Simulation summary

We ran RPBE on Ti2Ta2NbVSi12 in C2 (remark: doubtful: it includes the strain energy of another functional's geometry) and found that its energy of mixing from TiTaVSi6 and TiTaNbSi6 in the P2 structure is 1.290 meV/atom.